Within harmonic transition-state theory on optB88-vdW//rev-vdW-DF2, the formation of Mo(OH)* and O* from MoO(OH)* on the Mo/N-terminated β-Mo2N(001) slab (remark: the same calculation in rev-vdW-DF2 missed its lab check on barriers) is found to have a 200 °C forward rate constant, log10(k/s⁻¹) of -5.7, a 300 °C forward rate constant, log10(k/s⁻¹) of -2.2, a 400 °C forward rate constant, log10(k/s⁻¹) of 0.2 and a log10 of the site-normalized backward rate constant in s⁻¹ at unit coverages, 300 °C of 8.3.
Within harmonic transition-state theory on r2SCAN+rVV10//rev-vdW-DF2, the elementary step *SiF → *F + *Si on Mo(321) (remark: the same calculation in rev-vdW-DF2 missed its lab check on barriers) is found to have a 200 °C forward rate constant, log10(k/s⁻¹) of 7.2, a 300 °C forward rate constant, log10(k/s⁻¹) of 8.2, a 400 °C forward rate constant, log10(k/s⁻¹) of 8.8 and a log10 of the site-normalized backward rate constant in s⁻¹ at unit coverages, 300 °C of 1.1.
Within harmonic transition-state theory on rev-vdW-DF2, the reaction Ru(C6H6)(chd)* → Ru(C6H6)* + chd* on Al-terminated RuAl(100) (chd: 1,3-cyclohexadiene) (remark: this method missed its lab check on barriers; a lower path, on which other bonds change too, may exist; a much lower path may exist; no saddle, and the path may rise further) is found to have a 200 °C forward rate constant, log10(k/s⁻¹) of -20.8, a 300 °C forward rate constant, log10(k/s⁻¹) of -15.0, a 400 °C forward rate constant, log10(k/s⁻¹) of -10.9, a log10 of the site-normalized backward rate constant in s⁻¹ at unit coverages, 300 °C of -38.6 and a log10 of the reaction probability per incident gas molecule at 300 °C of -27.2.
Within harmonic transition-state theory on r2SCAN+rVV10//rev-vdW-DF2, Br atom transfer from adsorbed SiH3Br to the Si-terminated (112) surface of tetragonal WSi2, leaving SiH3* (remark: the same calculation in rev-vdW-DF2 missed its lab check on barriers) is found to have a 200 °C forward rate constant, log10(k/s⁻¹) of 9.2, a 300 °C forward rate constant, log10(k/s⁻¹) of 9.7, a 400 °C forward rate constant, log10(k/s⁻¹) of 10.0, a log10 of the site-normalized backward rate constant in s⁻¹ at unit coverages, 300 °C of -3.1 and a log10 of the reaction probability per incident gas molecule at 300 °C of -2.3.
Within harmonic transition-state theory on r2SCAN+rVV10//rev-vdW-DF2, the reaction acac* + HCOOH* → Hacac* + HCOO* on Ru(10-15) (Hacac: acetylacetone (enol), acac: acetylacetonate) (remark: the same calculation in rev-vdW-DF2 missed its lab check on barriers; the barrier may be too low, as DFT didn't follow the whole path) is found to have a log10 of the forward rate coefficient in s⁻¹ per surface site at 200 °C, for unit coverages of the reactants of 9.2, a log10 of the forward rate coefficient in s⁻¹ per surface site at 300 °C, for unit coverages of the reactants of 9.8, a log10 of the forward rate coefficient in s⁻¹ per surface site at 400 °C, for unit coverages of the reactants of 10.1 and a log10 of the site-normalized backward rate constant in s⁻¹ at unit coverages, 300 °C of 4.2.
the decomposition of surface-bound CH3CH(CH3)OH to surface-bound CH3CH(CH2)OH and H on Rh(111) with 3.0 coadsorbed PF3 per nm² (surface cell area 1.01 nm²) was studied in harmonic transition-state theory on RPBE//rev-vdW-DF2 (remark: may be too fast, as any rise to the separated fragments isn't counted), where its 200 °C forward rate constant, log10(k/s⁻¹) equals 0.9, its 300 °C forward rate constant, log10(k/s⁻¹) equals 2.8 and its 400 °C forward rate constant, log10(k/s⁻¹) equals 4.2.
the decomposition step of surface-bound cyclic C(O)CCHCHCHCHCHCH to cyclic C(O)CCCHCHCHCHCH plus adsorbed H on Cu(111) was studied in harmonic transition-state theory on rev-vdW-DF2 (remark: this method missed its lab check on barriers), where its 200 °C forward rate constant, log10(k/s⁻¹) equals 0.9, its 300 °C forward rate constant, log10(k/s⁻¹) equals 3.2, its 400 °C forward rate constant, log10(k/s⁻¹) equals 4.9 and its log10 of the site-normalized backward rate constant in s⁻¹ at unit coverages, 300 °C equals 7.1.
Within harmonic transition-state theory on RPBE//rev-vdW-DF2, the formation of adsorbed Cp and SiCl from adsorbed cyclo[CH(SiCl)CHCHCHCH] on silicon-terminated hexagonal MoSi2(10-11) is found to have a 200 °C forward rate constant, log10(k/s⁻¹) of 5.1, a 300 °C forward rate constant, log10(k/s⁻¹) of 6.6, a 400 °C forward rate constant, log10(k/s⁻¹) of 7.6 and a log10 of the site-normalized backward rate constant in s⁻¹ at unit coverages, 300 °C of 6.5.
Al(CH2CHCH2)–N(CH3)2 bond cleavage in adsorbed Al(CH2CHCH2)(N(CH3)2), leaving Al(CH2CHCH2)* and N(CH3)2*, on the Al/Co-terminated (110) surface of CoAl was studied in harmonic transition-state theory on rev-vdW-DF2 (remark: this method missed its lab check on barriers), where its 200 °C forward rate constant, log10(k/s⁻¹) equals 4.3, its 300 °C forward rate constant, log10(k/s⁻¹) equals 5.9, its 400 °C forward rate constant, log10(k/s⁻¹) equals 7.0 and its log10 of the site-normalized backward rate constant in s⁻¹ at unit coverages, 300 °C equals 7.8.
the reaction CHCC(C)CHCHC* → CHCCCHCHC* + C* on Ir(211) was studied in harmonic transition-state theory on optB88-vdW//rev-vdW-DF2 (remark: the same calculation in rev-vdW-DF2 missed its lab check on barriers; a much lower path may exist), where its 200 °C forward rate constant, log10(k/s⁻¹) equals -5.2, its 300 °C forward rate constant, log10(k/s⁻¹) equals -2.0, its 400 °C forward rate constant, log10(k/s⁻¹) equals 0.3 and its log10 of the site-normalized backward rate constant in s⁻¹ at unit coverages, 300 °C equals -3.0.
Within harmonic transition-state theory on rev-vdW-DF2, cleavage of hydrogen from surface-bound TaHF4, with TaF4 and H both staying adsorbed, on Al3Ta(110) terminated by aluminum (remark: this method missed its lab check on barriers) is found to have a 200 °C forward rate constant, log10(k/s⁻¹) of 10.4, a 300 °C forward rate constant, log10(k/s⁻¹) of 10.9, a 400 °C forward rate constant, log10(k/s⁻¹) of 11.3 and a log10 of the site-normalized backward rate constant in s⁻¹ at unit coverages, 300 °C of 12.4.
SiI3N(CH3)2(ads) → N(CH3)2(ads) + SiI3(ads) on NbSi2(10-12) with Si termination was studied in harmonic transition-state theory on r2SCAN+rVV10//rev-vdW-DF2 (remark: the same calculation in rev-vdW-DF2 missed its lab check on barriers; only an estimate, as no saddle converged; further bonds break past the saddle), where its 200 °C forward rate constant, log10(k/s⁻¹) equals 9.9, its 300 °C forward rate constant, log10(k/s⁻¹) equals 10.4, its 400 °C forward rate constant, log10(k/s⁻¹) equals 10.8, its log10 of the site-normalized backward rate constant in s⁻¹ at unit coverages, 300 °C equals -1.1 and its log10 of the reaction probability per incident gas molecule at 300 °C equals -0.4.